Computed values

We ran RPBE on r2SCAN geometries on Fe diffusing by the vacancy mechanism in B2Ta (space group P6/mmm) (on the Ta sublattice, in a pair with one Ta vacancy) and found that its μ(Fe) in the lowest-energy state is 0.39 μB.